Calculated properties

O6Pb2SnZr [P4mm, #99], 67% unlike-species pairs, P4mm ordering by PET-OMat-S (machine-learned potential) => energy relative to the I4mm ordering 6.641 meV atom⁻¹
In2N5Sc2Y [I4/mmm, #139] by DFT (PBEsol) => energy relative to the I4mm ordering -9.498 meV atom⁻¹
Bi3In4Sb [P4mm, #99] by DFT (PBE) => energy relative to the I4mm ordering -0.795 meV atom⁻¹
Ce2GaSb4As [Cmmm] by DFT (PBEsol) => energy relative to the I4mm ordering 1.003 meV atom⁻¹
SrYCoO4 [Cmmm], Amm2 order with 67% unlike pairs by DFT (LDA) (remark: doubtful: it includes the strain energy of another functional's geometry) => energy relative to the I4mm ordering 16.74 meV atom⁻¹
BaSrTi2O6 (BST50) [P4/mmm, #123], 33% unlike-species pairs, P4/mmm ordering by HSE03 (remark: doubtful: it includes the strain energy of another functional's geometry) => energy relative to the I4mm ordering -2.854 meV atom⁻¹
BiSbSr4 [Cmcm, #63] by r2SCAN0 (remark: doubtful: it includes the strain energy of another functional's geometry) => energy relative to the I4mm ordering 0.701 meV atom⁻¹
Pb2ZrTiO6 (PZT 50/50) [P4mm, #99], 33% unlike-species pairs, P4mm ordering by PBEsol+U (remark: doubtful: it includes the strain energy of another functional's geometry) => energy relative to the I4mm ordering -4.038 meV atom⁻¹